Computed values

We ran transition-state theory on HSE06-D3(BJ)//r²SCAN+rVV10 on the reaction O-H* + Ru(EtCp)(dmpd) → O-Ru(EtCp)* + Hdmpd (Ru(EtCp)(dmpd) = (2,4-dimethylpentadienyl)(ethylcyclopentadienyl)ruthenium) at a full inhibitor layer of acetic acid (bound by AcOH + OH* → C2H3O2* + H2O; 3.4 per nm²) on amorphous SiO2 surface bearing 4.1 OH groups per nm² (1.45 nm² surface unit cell, gas-phase pressure of 10 Pa) (remark: not checked against measurements; crowded by its periodic images; from a constrained structure, not a true saddle; one patch of a glass that a learned potential made; the slab has a lower form; with estimated vibrations) and found that its log10 of net reaction events per site per second at 150 °C, disregarding competing reactions is -15.5, its log10 of net reaction events per site per second at 250 °C, disregarding competing reactions is -12.8 and its log10 of net reaction events per site per second at 350 °C, disregarding competing reactions is -11.0.